Simulation summary

With r²SCAN+rVV10, we obtain for a surface Mo atom (bonded to 10 Mo, and to 3 C of the adsorbate; level with the adsorbate-free surface's top heavy atom) beside intact adsorbed RuCp2 on clean Mo(110) surface (surface coverage 0.89 nm⁻²) (remark: partly dissociated, with a bond stretched by over 18%) a smallest bond length d(Mo–Mo) of 2.68 angstrom, a longest Mo-Mo bond distance of 3.15 angstrom, a length of the shortest molybdenum–carbon bond to the adsorbate of 2.14 angstrom and a distance from Mo to its farthest bonded C neighbour in the adsorbate of 2.49 angstrom.
Calculations on the formation of Si(OH)(NH2)2(OOH) and SiH3(NHSiH3) from Si(OH)(NH2)2(N(SiH3)2) and H2O2 in aqueous solution (undissociated species, c = 1 mol/L, pure H2O as implicit solvent only) with LC-ωPBE-D3(BJ)/SMD//B3LYP-D4 (remark: checked against only a few measurements) yield a ΔrG(25 °C) of -14.0 kJ mol⁻¹.
With ωB97M-V/C-PCM//B3LYP-D4, we obtain for Si nitride Si-N bond cleavage by HF2⁻ (Si(OH)3-NHSiH3 cluster, aqueous phase) (microsolvated by 4 extra waters, 1 mol/L etchant, associative route) (remark: this method missed its lab check) a G_rel of the product complex (25 °C, reference: infinitely separated reactants) of -35.8 kJ mol⁻¹.
Calculations on the band of the antisymmetric Ga-O stretch of OH bonded to Ga (one mode per cell) at the reacting site before the step Ga-O-H* + HfCl4 → Ga-O-HfCl3* + HCl (earlier: GaMe3 binds at O-H and loses Me as CH4, then H2O replaces the grafted group's Me with OH, releasing CH4 (twice)) on (101) surface of α-cristobalite SiO2 with 4.9 Q³ silanols/nm² (A_cell = 1.6 nm²) with rev-vdW-DF2 yield a mean length of the bonds involved in the stretch of 1.818 angstrom.
Calculations on Ge–O bond cleavage in Ge(OH)3-OSiH3 (a cluster model of SiGe oxide) by H3PO4 in aqueous solution (1 extra explicit H2O, 1 M etchant, associative mechanism) with ωB97M-V/C-PCM//B3LYP-D4 (remark: this method missed its lab check; the change with temperature is unreliable) yield a log10 of the Eyring rate constant per bond (s⁻¹) at 80 °C and 1 M etchant of 5.3 and a log10 of the Eyring rate constant per bond (s⁻¹) at 160 °C and 1 M etchant of 4.6.
With HSE, we obtain for the point defect Mo_i in wurtzite gallium(III) nitride (charge +1, spin 1/2, about C3v symmetry, nucleus: N with 4 Ga at 1.93 to 2.07 Å and 1 Mo at 2.36 Å, 2.36 Å from the atom with the most spin, mean of 3 alike) a ¹⁴N HFC principal value Aii (lowest in magnitude) of -1.97 MHz, an intermediate-magnitude principal value of the ¹⁴N hyperfine tensor of -3.63 MHz, a largest-magnitude principal value of the ¹⁴N hyperfine tensor of -3.63 MHz and a core-polarization correction to the ¹⁴N Fermi-contact hyperfine coupling of 0.23 MHz.
Calculations on interstitial O near the interface of amorphous HfO2 on amorphous In3GaZn2O8 (5.9 Å into the amorphous HfO2 from interface 1, bonded to 2 Hf + 1 O at charge +2, bonded to 3 Hf at charge -2, Fermi level at the VBM of amorphous In3GaZn2O8, against O2 molecules) with r²SCAN (remark: one site in one model; includes a wider rearrangement of the stack; the defect moves or rebonds away from this site; not converged with the cell's size; its depth differs with its charge; not checked against measurements) yield an E_f (q = -2) of 1.46 eV.
With r²SCAN ΔSCF on r²SCAN+rVV10 geometries, we obtain for an As atom (bonded to 3 C, and to Cu of the surface) of intact adsorbed AsMe3 on clean Cu(111) surface (surface coverage 1.14 nm⁻²) (remark: its lab check passed, but had no case like this; its calibration, in a metal, may not carry over) an As 3d5/2 BE (vs. EF, one-point calibration to experiment) of 42.49 eV.
Calculations on gaseous GaEtCl2 (name: dichloro(ethyl)gallium) with binary-encounter-Bethe (BEB) theory on G0W0 levels//ωB97X-D3(BJ) (remark: not checked against measurements) yield an energy of the electron-impact ionisation cross-section maximum of 72 eV.
With rev-vdW-DF2//r²SCAN+rVV10, we obtain for the etch step CH3F(g) → CH3 (on 1 Ta) + F (on 1 Ta) (CH3F breaking its C-F bond) on bare cubic TaN(100), distorted (A = 1.54 nm² per surface cell) (remark: not checked against measurements; its electronic state is in doubt; the ideal slab's distortion is peculiar to this cell) a ΔE_ads before reaction (negative if bound) of -0.24 eV and an energy change from the separated reactants to the product of -2.99 eV.
With PBE0-D3(BJ)//ωB97X-D3(BJ), we obtain for the reaction of TaClI4 with HCl to form TaCl2I3 and HI in the gas phase (remark: the same calculation in ωB97M-V missed its lab check on transition metals' reaction enthalpies) a ΔH_rxn at 298 K of -13.9 kJ mol⁻¹.
Calculations on a single Pd adatom on bare AlN(10-10) with transition-state theory on rev-vdW-DF2 with r²SCAN+rVV10's prefactor (remark: the same calculation in r2SCAN+rVV10 missed its lab check on barriers) yield a single-path hopping rate in the most favourable direction at 25 °C of 17000 s⁻¹, a single-path hopping rate in the most favourable direction at 100 °C of 720000 s⁻¹, a single-path hopping rate in the most favourable direction at 250 °C of 5.2e+07 s⁻¹ and a single-path hopping rate in the most favourable direction at 400 °C of 5.6e+08 s⁻¹.